Q: What does r²SCAN+rVV10//rev-vdW-DF2 give for the surface reaction CH2CHC_ads → CHCHC_ads + H_ads on single-crystal Rh(111) (remark: the same calculation in rev-vdW-DF2 missed its lab check; the slab's lower magnetic state isn't used)?
A: The activation barrier from the adsorbed reactant is 0.49 eV.

Task: estimate the r²SCAN+rVV10//rev-vdW-DF2 result for decomposition of adsorbed CH2CCH to adsorbed CH2C and adsorbed CH on Al-terminated θ-CuAl2(001) (remark: the same calculation in rev-vdW-DF2 missed its lab check).
Answer: activation barrier from the adsorbed reactant 1.93 eV